Computed values

LaYGe₂ (Amm2, orthorhombic)
functional: SevenNet-l3i5 (machine-learned potential)
lowest zone-center optical phonon frequency (negative if imaginary): 67.00 cm^-1

Ga₂InAsSb₂ (Imm2, orthorhombic)
functional: PET-MAD-S 1.6 (machine-learned potential)
lowest zone-center optical phonon frequency (negative if imaginary): 50.35 cm^-1

Cl (R3̄m, rhombohedral)
functional: PET-MAD-S 1.6+D3(BJ) (machine-learned potential)
lowest zone-center optical phonon frequency (negative if imaginary): 26.24 cm^-1

TiRhIrIn (F4̄3m, cubic)
functional: PET-OMAD-S (machine-learned potential)
lowest zone-center optical phonon frequency (negative if imaginary): 132.2 cm^-1

CaPtN (P4₂/mmc, tetragonal)
functional: PET-MAD-S 1.6 (machine-learned potential)
lowest zone-center optical phonon frequency (negative if imaginary): 57.26 cm^-1

Mg₆SnPbNF (F4̄3m, cubic)
functional: r²SCAN
lowest zone-center optical phonon frequency (negative if imaginary): -29.19 cm^-1

In₂SnS₅ (P1, triclinic)
functional: r²SCAN
lowest zone-center optical phonon frequency (negative if imaginary): 40.17 cm^-1

V₃Ir₅ (Amm2, orthorhombic)
functional: PET-OMat-S (machine-learned potential)
lowest zone-center optical phonon frequency (negative if imaginary): 87.33 cm^-1